| Crystal | Symmetry | System | Functional | Remark | Result | experiment |
|---|---|---|---|---|---|---|
| Al5CuW2 | P4/mmm | indium incorporated on the aluminum sublattice (next to 6 Al, 2 Cu and 4 W), 1-in-20 replacement | DFT-PBEsol | - | density of states within about 0.4 eV of the Fermi level 0.173 states/eV per atom | - |
| ordered HfSnSe1.5S2.5 | P1 | arsenic incorporated on the sulfur sublattice (site 1 of 5), 1-in-10 replacement | PBE+D3(BJ) | - | substitution energy 2.69 eV | - |
| BeGeAs2 | R3m | (11-20) facet, slab thickness = 5.7 Å | MACE-MPA-0 (machine-learned potential) | - | surface energy 0.63 J/m2 | - |
| HfTaNbC3 | P3m1 | Zr substituting for Nb, 1 in 4 | WC | doubtful: it includes the strain energy of another functional's geometry | substitution energy -0.73 eV | - |
| AlGa2SbAs2 | P3m1 | (11-20) facet, slab thickness = 4.1 Å | DFT (LDA) | doubtful: it includes the strain energy of another functional's geometry | surface energy 0.59 J/m2 | - |
| ordered MgS0.5Se0.5 | P4/mmm | (110) facet, slab thickness = 5.3 Å | SevenNet-l3i5 (machine-learned potential) | - | surface energy 0.26 J/m2 | - |
| Zn2HfBa | P4/mmm | (110) facet, slab thickness = 5.0 Å | DFT-PBE | - | mean distance to the nearest neighbour 2.883 Å; distance between the film's outermost nuclei 3.631 Å; shortest distance between two atoms 2.686 Å | - |
| B3SbAs2 | Imm2 | (010) facet, slab thickness = 10.5 Å | DFT (r2SCAN) | - | ionization energy 4.85 eV | - |
| B2 RuTi | - | (110) facet, slab thickness = 6.5 Å | r2SCAN+rVV10 | doubtful: it includes the strain energy of another functional's geometry | surface energy 3.10 J/m2 | - |
| hexagonal NiSe | P63/mmc | In substituting for Ni, 1 in 16 | DFT (LDA) | - | lattice constant a 3.675 Å; lattice constant c 5.081 Å; mean distance from the doped site to its 8 nearest neighbours 2.645 Å; change in volume per atom 3.771 % | - |
| ordered Zr0.5Ti0.5C | R-3m | (11-20) facet, slab thickness = 6.4 Å | DFT (r2SCAN) | - | work function 3.29 eV | - |
| YSc3In4O12 | R3 | - | SevenNet-0 (machine-learned potential) | - | formation energy -2.55 eV/atom | - |
| TaSiC2 | P63mc | neutral carbon vacancy defect (4-fold site), pure-element reservoirs, 32-atom supercell | DFT-PBEsol | - | formation energy 0.58 eV | - |
| SnCSi6 | R3m | (11-20) facet, slab thickness = 11.2 Å | r2SCAN+rVV10 | - | work function 4.27 eV | - |
| SnMgSSe | R3m | (11-20) facet, slab thickness = 5.9 Å | DFT-PBE | - | electron affinity 3.29 eV | - |
| ordered Ga0.5In0.5P0.5Sb0.5 | R3m | (11-20) facet, slab thickness = 8.5 Å | DFT (LDA) | doubtful: it includes the strain energy of another functional's geometry | surface energy 0.68 J/m2 | - |
| dicalcium germanide | Pnma | (010) facet, slab thickness = 7.2 Å | DFT (r2SCAN) | - | surface energy 0.86 J/m2 | - |
| Cu2SrSb2 | P4/nmm | (100) facet, slab thickness = 4.5 Å | DFT (r2SCAN) | - | density of states within about 0.2 eV of the Fermi level 0.377 states/eV per atom | - |
| PdPtGe2 | Pmc21 | (010) facet, slab thickness = 12.3 Å | BLYP | - | calculated band gap 0.00 eV | - |
| tellurium-I | - | - | DFT-PBEsol | - | lattice constant a 4.297 Å; lattice constant c 5.950 Å; density 6.682 g/cm³; mean distance to the nearest neighbour 2.904 Å; shortest distance between two atoms 2.904 Å | a = 4.457, c = 5.929 Å (hexagonal (A8), 293 K), density 6.24 g/cm³ (hexagonal-rhombohedral, 293 K) |
| tiemannite (mercuric selenide) | - | (110) facet, slab thickness = 10.9 Å | DFT (r2SCAN) | - | surface energy 0.20 J/m2 | - |
| MoHfP | P-62m | (10-10) facet, slab thickness = 18.0 Å | DFT-PBE | doubtful: the k-mesh, or the interpolation on it, may be too coarse | density of states within about 0.2 eV of the Fermi level 0.498 states/eV per atom | - |
| AlNaSSe | R3m | (11-20) facet, slab thickness = 16.2 Å | DFT (LDA) | - | ionization energy 5.08 eV | - |
| MgScAlO4 | R3m | - | optB88-vdW | - | calculated band gap 4.54 eV | - |